DFT results

| compound | symmetry | system | functional | remark | ¹³C isotropic hyperfine parameter a_iso [MHz] | ¹³C anisotropic hyperfine parameter b (A∥ = a + 2b) [MHz] |
|---|---|---|---|---|---|---|
| 4H-silicon carbide | P6₃mc, #186 | Si-site vacancy (V(Si)), 4H polytype, charge -1, spin 3/2, on the hexagonal site of Si, about C3v symmetry, nucleus: C with 4 Si at 1.88 to 1.90 Å, 2.96 Å from the atom with the most spin, mean of 3 alike | r2SCAN on HSE06 geometries | in a test radical the isotropic part was over 25% off the all-electron value | 5.08 | 1.11 |